Computed values

When O substituting for N (O_{N}) in Ti2Mo2CN [I-4m2, No. 119] (sublattice concentration 1/5) is calculated with GGA-PBEsol, the density of states within about 0.4 eV of the Fermi level is 0.727 states/eV per atom.
We ran DFT-LDA on Zr2NbSiN2 [Cm, No. 8] and found that its density of states within about 0.4 eV of the Fermi level is 0.439 states/eV per atom.
When Se substituting for S (Se_{S}) in tricobalt tetrasulfide [Fd-3m, No. 227] (12.5% Se doping) is calculated with GGA-PBE, the density of states within about 0.4 eV of the Fermi level is 0.630 states/eV per atom.
When Sc6InAlC2 [P4/mmm, No. 123] is calculated with GGA-PBE (remark: doubtful: the average over energy may be far from the value at the Fermi level itself, and can even change the other way), the density of states within about 0.4 eV of the Fermi level is 0.329 states/eV per atom.